{"formula": "the reaction CH3N(CH3)CH2CH2NCH2* → CH3N(CH3)CH2CH2NCH* + H* on Al-terminated Ni2Al3(10-11)", "xc": "RPBE//rev-vdW-DF2", "forward barrier E_a,fwd, referenced to the adsorbed reactant [eV]": 0.72, "apparent activation energy relative to the gas-phase reactant [eV]": -1.00}
{"formula": "decomposition of HCOOH* into HCOO* and H* over Rh(211) with MeCp preadsorbed at 1.7 × 10¹⁴ cm⁻²", "case": "1.78 nm² cell", "xc": "rev-vdW-DF2", "remark": "this method missed its lab check on clean surfaces' barriers; the layer has a lower arrangement that the search missed", "forward barrier E_a,fwd, referenced to the adsorbed reactant [eV]": 0.24, "reverse E_a relative to isolated adsorbed products [eV]": 1.23}
{"formula": "dissociation of adsorbed HCHO into adsorbed HCO and H on Ir(111) at an EtCp precoverage of 1.9 nm⁻²", "case": "1.61 nm² cell", "xc": "RPBE//rev-vdW-DF2", "remark": "the saddle is mainly another motion than the bond's breaking", "forward barrier E_a,fwd, referenced to the adsorbed reactant [eV]": 0.20, "reverse E_a relative to isolated adsorbed products [eV]": 1.20}
{"formula": "elementary step HCOOH* → HCO* + OH* over Ru(0001) in the presence of 5.9 preadsorbed CH₃ species per nm²", "case": "1.02 nm² cell", "xc": "optB88-vdW//rev-vdW-DF2", "remark": "the same calculation in rev-vdW-DF2 missed its lab check on clean surfaces' barriers", "forward barrier E_a,fwd, referenced to the adsorbed reactant [eV]": 0.23, "transition-state energy relative to that on the clean surface, both referenced to the gas phase [eV]": -0.04}
{"formula": "the reaction Zr(CH3)2* → Zr(CH2)(CH3)* + H* on Si-terminated ZrSi2(021) (axes c < a < b)", "xc": "r2SCAN+rVV10//rev-vdW-DF2", "remark": "the same calculation in rev-vdW-DF2 missed its lab check", "forward barrier E_a,fwd, referenced to the adsorbed reactant [eV]": 0.78}
{"formula": "reaction Ni(tmeda)Cl2* → Ni(CH3N(CH2)CH2CH2N(CH3)CH3)Cl2* + H* on Al-terminated NiAl(100)", "case": "tmeda: tetramethylethylenediamine", "xc": "optB88-vdW//rev-vdW-DF2", "remark": "the same calculation in rev-vdW-DF2 missed its lab check; the program warned about an electronic state; the barrier may be far too high, as the path may not begin at the reactant's lowest pose; it probably has a faster way to split", "forward barrier E_a,fwd, referenced to the adsorbed reactant [eV]": 1.56, "apparent activation energy relative to the gas-phase reactant [eV]": -3.76}
{"formula": "decomposition of Co(CH₂CHCH₂)(CO)₃* to Co(CH₂CHCH)(CO)₃* + H* on the Co/Si termination of CoSi(100) in the presence of preadsorbed cobalt (20.5 atoms/nm²)", "case": "1.56 nm² cell", "xc": "optB88-vdW//rev-vdW-DF2", "remark": "the same calculation in rev-vdW-DF2 missed its lab check on clean surfaces' barriers; an adsorbed state may be short-lived; it may split as it lands; DFT didn't follow the whole path", "forward barrier E_a,fwd, referenced to the adsorbed reactant [eV]": 0.94}
{"formula": "the reaction SiHCl3* → SiHCl2* + Cl* on Si-terminated Mo3Si(110) precovered with 7.4 Br per nm²", "case": "1.35 nm² cell", "xc": "optB88-vdW//rev-vdW-DF2", "remark": "the same calculation in rev-vdW-DF2 missed its lab check on clean surfaces' barriers; the barrier may be too high, as the path starts above the reactants' lowest state; the layer rearranges into a higher form than its reference, and a lower one may exist; a lower path may have been missed", "forward barrier E_a,fwd, referenced to the adsorbed reactant [eV]": 2.33, "apparent activation energy relative to the gas-phase reactant [eV]": 1.89}
{"formula": "reaction MoH2Cp2* → MoH2(Cp)* + (Cp)* on Si-terminated tetragonal MoSi2(112) precovered with 19.4 Mo per nm²", "case": "1.65 nm² cell", "xc": "rev-vdW-DF2", "remark": "this method missed its lab check on clean surfaces' barriers; an adsorbate's ring lies on the surface, and has nearly left its metal; an adsorbed state may be short-lived; the surface itself rearranges; DFT didn't follow the whole path", "forward barrier E_a,fwd, referenced to the adsorbed reactant [eV]": 0.44}
{"formula": "MoO₂Cl₂* → MoOCl₂* + O* on Mo(110) precovered with 14.3 Al/nm²", "case": "1.12 nm² cell", "xc": "r2SCAN+rVV10//rev-vdW-DF2", "remark": "the same calculation in rev-vdW-DF2 missed its lab check on clean surfaces' barriers; it may split as it lands", "forward barrier E_a,fwd, referenced to the adsorbed reactant [eV]": 1.00}
{"formula": "Si₃H₈* dissociating into SiH₃SiHSiH₃* and H* on Ru/Si-terminated RuSi (CsCl type) (110) precovered with 2.1 trimethylenemethane per square nanometre", "case": "0.97 nm² cell, tmm: trimethylenemethane", "xc": "optB88-vdW//rev-vdW-DF2", "remark": "the same calculation in rev-vdW-DF2 missed its lab check on clean surfaces' barriers; an adsorbate has partly split; it may split as it lands; the barrier may be far too high, as the path may not begin at the reactant's lowest pose", "forward barrier E_a,fwd, referenced to the adsorbed reactant [eV]": 1.17}
{"formula": "AlH(CH₃)F* → AlH(CH₃)* + F* on Al/Ru-terminated RuAl(110)", "xc": "RPBE//rev-vdW-DF2", "remark": "the top lies below the separated reactants or products", "forward barrier E_a,fwd, referenced to the adsorbed reactant [eV]": 0.45, "apparent activation energy relative to the gas-phase reactant [eV]": -1.63}
{"formula": "SiHF₃* → SiHF₂* + F* on Si/Ti-terminated Ti₅Si₃(0001)", "xc": "r2SCAN+rVV10//rev-vdW-DF2", "remark": "the same calculation in rev-vdW-DF2 missed its lab check; run without spin, with rev-vdW-DF2's change with spin added; the program warned about an electronic state; the barrier may be too low, as DFT didn't follow the whole path; it probably has a faster way to split", "forward barrier E_a,fwd, referenced to the adsorbed reactant [eV]": 0.31, "apparent activation energy relative to the gas-phase reactant [eV]": -1.79}
{"formula": "reaction Si2Cl6* → 2 SiCl3* on Si-terminated CoSi2(111) precovered with 2.7 (EtCp) per nm²", "case": "1.49 nm² cell", "xc": "r2SCAN+rVV10//rev-vdW-DF2", "remark": "the same calculation in rev-vdW-DF2 missed its lab check on clean surfaces' barriers; only an estimate, as no saddle converged", "forward barrier E_a,fwd, referenced to the adsorbed reactant [eV]": 3.22, "apparent activation energy relative to the gas-phase reactant [eV]": 2.76}
{"formula": "AlI₃* dissociation into AlI₂* and I* on Al-terminated Al₃Ti(110) with 15.0 preadsorbed F atoms per nm²", "case": "1.4 nm² cell", "xc": "r2SCAN+rVV10//rev-vdW-DF2", "remark": "the same calculation in rev-vdW-DF2 missed its lab check on clean surfaces' barriers; the surface itself rearranges; it may split as it lands; the layer has a lower arrangement that the search missed; the layer rearranges into a higher form than its reference, and a lower one may exist; may include a further rebuilding of the surface; only an estimate, as no saddle converged", "forward barrier E_a,fwd, referenced to the adsorbed reactant [eV]": 1.42}
{"formula": "the reaction Ni(iPr-amd)2* → Ni(iPr-amd)* + iPr-amd* on Ni/Si-terminated NiSi(111) precovered with 2.6 Si per nm²", "case": "1.54 nm² cell, iPr-amd: N,N'-diisopropylacetamidinate", "xc": "RPBE//rev-vdW-DF2", "remark": "the surface itself rearranges; the layer rearranges into a higher form than its reference, and a lower one may exist; the path may rise further; only an estimate, as no saddle converged", "forward barrier E_a,fwd, referenced to the adsorbed reactant [eV]": 1.59}
{"formula": "reaction Cu(acac)2* → Cu(acac)* + acac* on Al-terminated θ-CuAl2(001) precovered with 1.6 acac per nm²", "case": "1.83 nm² cell, acac: acetylacetonate", "xc": "RPBE//rev-vdW-DF2", "remark": "the surface itself rearranges; the layer rearranges into a higher form than its reference, and a lower one may exist; an adsorbed state may be short-lived; it may split as it lands; the saddle has no imaginary mode on a rigid slab; the saddle is mainly another motion than the bond's breaking; the top lies below the separated reactants or products", "forward barrier E_a,fwd, referenced to the adsorbed reactant [eV]": -0.05}
{"formula": "decomposition of adsorbed NbF₅ to adsorbed NbF₄ and adsorbed F on silicon-terminated NbSi₂(101̄2) with 13.7 preadsorbed silicon atoms per square nanometer", "case": "1.53 nm² cell", "xc": "optB88-vdW//rev-vdW-DF2", "remark": "the same calculation in rev-vdW-DF2 missed its lab check on clean surfaces' barriers; a ligand has nearly left the adsorbed molecule; the layer has a lower arrangement that the search missed", "forward barrier E_a,fwd, referenced to the adsorbed reactant [eV]": 0.02}
{"formula": "elementary step MoO₂NBr* → MoO₂Br* + N* over Mo/N-terminated β-Mo₂N(001)", "xc": "optB88-vdW//rev-vdW-DF2", "remark": "the same calculation in rev-vdW-DF2 missed its lab check", "forward barrier E_a,fwd, referenced to the adsorbed reactant [eV]": 0.88}